First-principles data

Mo_5 cluster on α-cristobalite SiO2(101) functionalized with Cl at 4.9 per nm² (most stable structure located, not reacted with the substrate) was studied in rev-vdW-DF2 (remark: the same calculation in r2SCAN+rVV10 missed its lab check; rests on an intact structure that is metastable against reacting with the surface), where its average adatom–adatom binding energy per atom of the cluster, isolated-adatom reference (positive = attractive) equals 3.22 eV, its binding energy of one atom to the rest of the adsorbed cluster, relative to an isolated adatom (positive if bound) equals 3.65 eV, its excess energy per atom relative to the bulk metal equals 3.30 eV, its energy released per atom on forming the adsorbed cluster from free gas-phase atoms (positive if exothermic) equals 3.46 eV and its ΔE of fission into supported clusters of size 3 and 2 equals 4.79 eV.

Within r2SCAN+rVV10, a 5-atom Pd cluster on bare GaN(10-10) (lowest form found, unreacted with the surface) (remark: this method missed its lab check) is found to have an average adatom–adatom binding energy per atom of the cluster, isolated-adatom reference (positive = attractive) of 0.55 eV, a binding energy of one atom to the rest of the adsorbed cluster, relative to an isolated adatom (positive if bound) of 1.04 eV, an energy released per atom on forming the adsorbed cluster from free gas-phase atoms (positive if exothermic) of 3.50 eV and a ΔE of fission into supported clusters of size 3 and 2 of 1.36 eV.

Within rev-vdW-DF2, Cu_5 cluster supported on a MoSe2 monolayer (most stable structure located, not reacted with the substrate) (remark: the same calculation in r2SCAN+rVV10 missed its lab check) is found to have an average adatom–adatom binding energy per atom of the cluster, isolated-adatom reference (positive = attractive) of 0.88 eV, a binding energy of one atom to the rest of the adsorbed cluster, relative to an isolated adatom (positive if bound) of 1.32 eV, an excess energy per atom relative to the bulk metal of 1.47 eV, an energy released per atom on forming the adsorbed cluster from free gas-phase atoms (positive if exothermic) of 2.13 eV and a ΔE of fission into supported clusters of size 3 and 2 of 1.59 eV.

Within r2SCAN+rVV10, a 6-atom Ir cluster on monolayer 1T-PtSe2 (lowest form found, unreacted with the surface) (remark: this method missed its lab check; rests on an intact structure that is metastable against reacting with the surface) is found to have an average adatom–adatom binding energy per atom of the cluster, isolated-adatom reference (positive = attractive) of 1.98 eV, an excess energy per atom relative to the bulk metal of 2.71 eV, an energy released per atom on forming the adsorbed cluster from free gas-phase atoms (positive if exothermic) of 4.87 eV, a ΔE of fission into supported clusters of size 4 and 2 of 3.67 eV and a ΔE of fission into supported clusters of size 3 and 3 of 4.06 eV.

a 5-atom Ti cluster on bare TiN(111), ending in Ti (most stable structure located, not reacted with the substrate) was studied in RPBE (remark: the same calculation in r2SCAN+rVV10 missed its lab check; the program warned about an electronic state; the slab's magnetism may be an artefact), where its average adatom–adatom binding energy per atom of the cluster, isolated-adatom reference (positive = attractive) equals 0.37 eV and its binding energy of one atom to the rest of the adsorbed cluster, relative to an isolated adatom (positive if bound) equals 0.51 eV.

Al_2 cluster supported on a MoS2 monolayer (most stable structure located, not reacted with the substrate) was studied in GGA-PBEsol (remark: the same calculation in r2SCAN+rVV10 missed its lab check), where its average adatom–adatom binding energy per atom of the cluster, isolated-adatom reference (positive = attractive) equals 0.26 eV, its binding energy of one atom to the rest of the adsorbed cluster, relative to an isolated adatom (positive if bound) equals 0.53 eV, its excess energy per atom relative to the bulk metal equals 1.89 eV and its energy released per atom on forming the adsorbed cluster from free gas-phase atoms (positive if exothermic) equals 1.92 eV.

Within RPBE, Ru3 cluster adsorbed on clean ZrN(100) (most stable structure located, not reacted with the substrate) (remark: the same calculation in r2SCAN+rVV10 missed its lab check) is found to have an average adatom–adatom binding energy per atom of the cluster, isolated-adatom reference (positive = attractive) of 0.41 eV, an excess energy per atom relative to the bulk metal of 1.59 eV and an energy released per atom on forming the adsorbed cluster from free gas-phase atoms (positive if exothermic) of 4.39 eV.

Within r2SCAN+rVV10, a 6-atom Al cluster on Ir(111) (lowest form found, unreacted with the surface) (remark: this method missed its lab check) is found to have an average adatom–adatom binding energy per atom of the cluster, isolated-adatom reference (positive = attractive) of 0.23 eV, an excess energy per atom relative to the bulk metal of -1.26 eV, an energy released per atom on forming the adsorbed cluster from free gas-phase atoms (positive if exothermic) of 4.99 eV, a ΔE of fission into supported clusters of size 4 and 2 of 0.70 eV and a ΔE of fission into supported clusters of size 3 and 3 of 0.36 eV.